Crystal, System, Functional, Remark, Result
the gas-phase reaction AsH2(iPr) → AsH3 + propene, -, ωB97M(2)//PBE0-D3(BJ), not checked against measurements, "ΔH‡ (298 K), one step 268.6 kJ/mol"
[NbOCl(OH)2(H2O)2](aq), S = 0 state in a distorted octahedral environment, ωB97M-V/SMD//B3LYP-D4 with no outer waters, -, highest occupied molecular orbital (HOMO) energy -10.555 eV; lowest unoccupied molecular orbital (LUMO) energy (state may be diffuse) 0.535 eV; ΔG_solv (implicit solvent) -140.8 kJ/mol; electric dipole moment 12.55 D
"dried amorphous SiO2, with strained, exposed Si and 1.4 free OH per nm²", "Br atom (bonded to Hf; one of 4 alike) of intact adsorbed HfBr4, coverage 0.69 per nm²", PBEsol ΔSCF on r2SCAN+rVV10 geometries, "its lab check passed, but had no case like this; one small patch, and a learned potential made the glass; the surface is metastable, as it has a lower form; at best metastable, as a reacted form is lower", "Br 3d5/2 core-level binding energy (CLBE, from the surface's pre-adsorption vacuum level, aligned to one measured peak) 75.11 eV"
gaseous SnMe(iPr), name: isopropyl(methyl)tin, ωB97M-V//ωB97X-D3(BJ), not checked against measurements, adiabatic electron affinity 0.84 eV